| formula | symmetry | theory | result |
|---|---|---|---|
| Ti5K2O8N2 | C2/m | r2SCAN+rVV10 | atomic volume 12.2 Å3/atom |
| CsRbF2 | Fm-3m | r2SCAN+rVV10 | atomic volume 21.1 Å3/atom |
| Na3Cr2O4F | R3m | DFT-PBE | computed energy band gap 1.77 eV |
| Si3O8H4 | C2 | r2SCAN+rVV10 | magnetic moment 0.00 Bohr magnetons per atom |
| PtK2H4 | I4/mmm | DFT-r2SCAN | ΔHf -0.49 eV per atom |
| OsNiS4 | P21/c | DFT-r2SCAN | density 6.89 g/cc; ΔE vs. competing phases 15 meV/atom; energy of cohesion 4.55 eV per atom |
| PbCdOCl2 | C2/m | DFT-HSE06 | atomic volume 22.7 Å3/atom |
| WTa4Ge3B | Cmcm | DFT-PBE | atomic volume 15.3 Å3/atom |
| NbU2 | P6/mmm | DFT-r2SCAN | ΔHf 0.01 eV per atom |
| pyrochroite manganous hydroxide | P-3m1 | DFT-HSE06 | computed energy band gap 3.31 eV |
| CuSmSrSe3 | Cmcm | DFT-PBE | atomic volume 25.6 Å3/atom |
| FeMn3H | P4/mmm | DFT-r2SCAN | magnetic moment 1.19 Bohr magnetons per atom |
| FeVO4·H2O | P-1 | r2SCAN+U | computed Eg^dir 2.75 eV |
| SnSi3S8 | P-4 | r2SCAN+rVV10 | magnetic moment 0.00 Bohr magnetons per atom |
| Al2Cu5Mg | P4/mmm | DFT-PBE | atomic volume 13.4 Å3/atom |
| CuMn2Sb2 | P-6m2 | r2SCAN+rVV10 | magnetic moment 1.55 Bohr magnetons per atom |
| Co2MnB | Fm-3m | DFT-PBE | ΔHf 0.05 eV per atom |
| AgYSe2 | P-421m | r2SCAN+rVV10 | ΔHf -1.43 eV per atom |
| AlZn2CuSe4 | I-42m | DFT-r2SCAN | electronic contribution to the dielectric constant from r2SCAN 6.73 |
| Ag2F9 | P321 | DFT-PBE | ΔHf -0.66 eV per atom |
| CoRbO2 | C2/c | r2SCAN+U | atomic volume 17.4 Å3/atom |
| FeMn4Ge | I41/amd | DFT-r2SCAN | ΔHf -0.08 eV per atom |
| CuPtCa2 | Amm2 | DFT-r2SCAN | ΔHf -0.61 eV per atom |
| GaInCdTe4 | I-4 | DFT-HSE06 | computed Eg^dir 1.81 eV |